First-principles data

formula  case  theory  remark  layer 1 contribution to the CBM (layers counted from the bottom) [%]  layer 2 contribution to the CBM (layers counted from the bottom) [%]  layer 3 contribution to the CBM (layers counted from the bottom) [%]  layer 4 contribution to the CBM (layers counted from the bottom) [%]
4-layer GaS with AbbA CaaC AbbA BccB stacking  stacking sequence read from the bottom up, capital letters denote anions  rev-vdW-DF2 with spin-orbit coupling  not checked against measurements  20  32  30  18